YAG (Y3Al5O12), point defect N_i, Δμ_i = 0 for all elements, relative to the elemental phases by rev-vdW-DF2 with HSE06 band edges (remark: a lower state may be missing; not checked against measurements) => formation energy with Fermi level in mid gap 5.18 eV, most stable charge with Fermi level in mid gap 0.00 e
zinc-blende GeSi [F-43m], P on Si's site, with the pure elements as reservoirs by r2SCAN with HSE06 band edges (remark: not checked against measurements) => formation energy with Fermi level in mid gap 0.31 eV, most stable charge with Fermi level in mid gap 1 e
tungstenite (WS2) [P6_3/mmc], point defect O_i, Δμ_i = 0 for all elements, relative to the elemental phases by rev-vdW-DF2 with HSE06 band edges (remark: a lower state may be missing; not checked against measurements) => formation energy with Fermi level in mid gap -0.05 eV, most stable charge with Fermi level in mid gap 0.00 e
zincite (ZnO), point defect Na_i, Δμ_i = 0 for all elements, relative to the elemental phases by r2SCAN with HSE06 band edges (remark: a lower state may be missing; not checked against measurements) => formation energy with Fermi level in mid gap -0.14 eV, most stable charge with Fermi level in mid gap 1 e
InAl7N8 [Cm], Ru on In's site, an ordered alloy, with the pure elements as reservoirs by hybrid DFT (HSE06) (remark: a hybrid suits this metal reservoir poorly; not checked against measurements) => formation energy with Fermi level in mid gap 2.07 eV, most stable charge with Fermi level in mid gap 1 e, formation energy with Fermi level at valence band top (charge +2) -1.03 eV, formation energy with Fermi level at valence band top (charge +1) -0.20 eV, formation energy with Fermi level at valence band top (charge 0) 2.64 eV, formation energy with Fermi level at valence band top (charge -1) 6.00 eV
zinc-blende AlP [F-43m], point defect Cr_i, Δμ_i = 0 for all elements, relative to the elemental phases by r2SCAN with HSE06 band edges (remark: a lower state may be missing; not checked against measurements) => formation energy with Fermi level in mid gap 1.28 eV, most stable charge with Fermi level in mid gap 1 e
cubic Y2O3 [Ia-3], Ru on Y's site, on the 8a site with 6 O neighbours at a mean 2.28 Å, with the pure elements as reservoirs by rev-vdW-DF2 with HSE06 band edges (remark: not checked against measurements) => formation energy with Fermi level in mid gap 8.38 eV, most stable charge with Fermi level in mid gap 1 e
HfZrO4 [Cmmm], As on Hf's site, with the pure elements as reservoirs by r2SCAN with HSE06 band edges (remark: not checked against measurements) => formation energy with Fermi level in mid gap 8.61 eV, most stable charge with Fermi level in mid gap 1 e